With TASK, we obtain for V_O near the interface of amorphous HfO2 deposited on monolayer WSe2 (4.2 Å from interface 2 in a-HfO2, coordinated by 3 Hf) (remark: one site in one model; shallow levels aren't counted; a nearby site is lower; a lower state of another sort isn't counted; a lower structure may be missing) a stable charge across the gap of monolayer WSe2 of 2 e.